Simulation summary

We ran ωB97X-D3(BJ) on gaseous NbH3CpI and found that its molecular dipole moment is 3.84 D.

When gaseous Cr(C12H18)(CO)3 (C12H18 has SMILES Cc1c(C)c(C)c(C)c(C)c1C) (from the crystal with space group Pbca, 8 formula units per primitive cell) is calculated with rev-vdW-DF2, the molecular dipole moment is 7.08 D, the lowest harmonic vibrational frequency is 30 cm⁻¹ and the average length of the Cr–C bonds is 2.090 angstrom.

We ran ωB97X-D3(BJ) on gaseous Mo(OH)4F2 and found that its molecular dipole moment is 1.56 D.

When gaseous Ti(PH2)Br3 is calculated with ωB97X-D3(BJ), the molecular dipole moment is 0.74 D.

We ran ωB97M-V without VV10//ωB97X-D3(BJ) on gaseous PtCp2 (name: bis(cyclopentadienyl)platinum) and found that its molecular dipole moment is 0.00 D.

We ran ωB97M-V without VV10//ωB97X-D3(BJ) on gaseous La(OH)(OiPr)2 (name: hydroxodiisopropoxolanthanum) and found that its molecular dipole moment is 2.44 D.

We ran ωB97X-D3(BJ) on gaseous Ru(C2H5)(PH2)(CO)2 and found that its molecular dipole moment is 3.02 D.

We ran scalar-relativistic r²SCAN on a pair of neutral Re and Ir atoms in vacuum (sign convention: + for a positive Ir end, state: lowest found) and found that its μ(R = 1 Å) is -1.66 D, its μ(R = 1.1 Å) is -1.00 D, its μ(R = 1.2 Å) is -0.91 D, its μ(R = 1.3 Å) is 0.20 D, its μ(R = 1.4 Å) is 0.05 D and its μ(R = 1.5 Å) is -0.10 D.

We ran ωB97M-V without VV10//ωB97X-D3(BJ) on gaseous WCl5(thf) (name: pentachloro(tetrahydrofuran)tungsten) and found that its molecular dipole moment is 6.95 D.

When gaseous SiBr3OOH is calculated with ωB97X-D3(BJ), the molecular dipole moment is 1.44 D.

We ran rev-vdW-DF2 on gaseous AlC7H16N, the monomer of Al2(C5H10N)2(Me)4 (C5H10N has SMILES [NH-]C1CCCC1) (from the P41212 crystal, 4 f.u. per primitive cell) and found that its molecular dipole moment is 0.48 D.

When gaseous Co((CH3)3CNH)Cl is calculated with ωB97X-D3(BJ), the molecular dipole moment is 4.58 D.

When gaseous Nb(SiH3)(CO)4 is calculated with ωB97X-D3(BJ), the molecular dipole moment is 3.34 D.

When gaseous Sn(CH3)I3 is calculated with ωB97X-D3(BJ), the molecular dipole moment is 2.20 D.

We ran rev-vdW-DF2 on gaseous Cr(C7H5N)2 (C7H5N has SMILES N#Cc1ccccc1) (from the crystalline phase in P21/c with Z_prim = 4) and found that its molecular dipole moment is 4.66 D, its lowest harmonic vibrational frequency is 27 cm⁻¹ and its average length of the Cr–C bonds is 2.137 angstrom.

We ran rev-vdW-DF2 on gaseous Lu(C5H4SiMe3)3 (C5H4SiMe3 has SMILES C[Si](C)(C)c1cc[cH-]c1) (from the crystal with space group Pbca, 8 formula units per primitive cell) and found that its molecular dipole moment is 0.03 D and its average length of the Lu–C bonds is 2.635 angstrom.